Within transition-state theory on r²SCAN+rVV10, Al adatom at a close-packed Au(100) step (remark: this method missed its lab check on barriers) is found to have a hopping rate per path for step descent at 25 °C of 2.3e-05 s⁻¹, a hopping rate per path for step descent at 100 °C of 0.076 s⁻¹, a hopping rate per path for step descent at 250 °C of 790 s⁻¹ and a hopping rate per path for step descent at 400 °C of 130000 s⁻¹. Within transition-state theory on r²SCAN+rVV10 with PBEsol's prefactor, an adsorbed Bi monomer at a type-B step (triangular microfacet) on Ti(0001) (remark: this method missed its lab check on barriers) is found to have a hopping rate per path for step descent at 25 °C of 0.00025 s⁻¹, a hopping rate per path for step descent at 100 °C of 0.33 s⁻¹, a hopping rate per path for step descent at 250 °C of 1200 s⁻¹ and a hopping rate per path for step descent at 400 °C of 110000 s⁻¹.